DFT results

According to OFR2, RaSrSTe [Cm] has a harmonic mean of the directional hole effective masses of 0.509 m_0. According to PBEsol, AuInS2 [#84] ((001) biaxial strain, ε = -0.5%) (remark: doubtful: it relaxed to a cell whose proportions differ from the given one's by over 8%) has a harmonic mean of the directional hole effective masses of 0.923 m_0, an energy relative to the unstrained structure of 0.102 meV atom⁻¹ and an average in-plane normal stress (+ tensile, − compressive) of -0.061 GPa. According to r2SCAN, Al4AsGa2P5 [#156] has a harmonic mean of the directional hole effective masses of 0.356 m_0, a shear modulus (VRH average) of 52.14 GPa, an isotropic Young's modulus in the Voigt–Reuss–Hill (VRH) scheme of 130.4 GPa, a C11 of 165.7 GPa and a C12 of 52.90 GPa. According to r2SCAN-L, B2PAs [R3m] has a harmonic mean of the directional hole effective masses of 0.256 m_0. At the HSEsol level, BaZrIrAl [F-43m] (remark: doubtful: the gap is so narrow that the bands may be inverted) shows a harmonic mean of the directional hole effective masses of 0.175 m_0. According to BLYP, Ba2IrNbO6 [#225] (remark: doubtful) has a harmonic mean of the directional hole effective masses of 1.902 m_0. According to PBEsol, ordered Cd0.4Mg0.6S0.6Se0.4 [#44] ((010) biaxial strain, ε = +1.6%) has a harmonic mean of the directional hole effective masses of 0.474 m_0, an energy relative to the unstrained structure of 3.098 meV atom⁻¹ and an average in-plane normal stress (+ tensile, − compressive) of 1.341 GPa. At the PBEsol level, Cd6S2Se3Te [#6] (+0.8% [001] uniaxial strain) (remark: doubtful: the gap is so narrow that the bands may be inverted) shows a harmonic mean of the directional hole effective masses of 0.158 m_0. At the PBEsol level, Ag3As2CsRb2 [#166] ((0001) biaxial strain, ε = -1.5%) shows a harmonic mean of the directional hole effective masses of 0.482 m_0, an energy relative to the unstrained structure of 1.807 meV atom⁻¹ and an average in-plane normal stress (+ tensile, − compressive) of -0.619 GPa. At the r2SCAN level, In8Al2P8BiSb [Pm] (remark: doubtful: the gap is so narrow that the bands may be inverted) shows a harmonic mean of the directional hole effective masses of 0.162 m_0. According to GLLB-SC, Li7O6Ta [#146] ((10-10) biaxial strain, ε = +0.5%) has a harmonic mean of the directional hole effective masses of 1.381 m_0. According to r2SCAN+D3(BJ), C20H28O4 [P-1] (remark: doubtful) has a harmonic mean of the directional hole effective masses of 5.375 m_0.